| Crystal | Symmetry | System | Theory | Remark | Weakest principal silicon-29 hyperfine coupling [MHz] | ²⁹Si principal hyperfine coupling constant (intermediate in magnitude) [MHz] | Largest-magnitude principal component of A(²⁹Si) [MHz] |
|---|---|---|---|---|---|---|---|
| diamond cubic Si | Fd-3m | Te on Si's site, charge +1, spin 1/2, about Td symmetry, nucleus: Si with 4 Si at 2.35 to 2.36 Å, 5.76 Å from the atom with the most spin, mean of 12 alike | HSE06 | probably depends on the cell's size; sensitive to the k-mesh; the isotropic part lacks core polarization | -16.1 | -16.2 | -17.0 |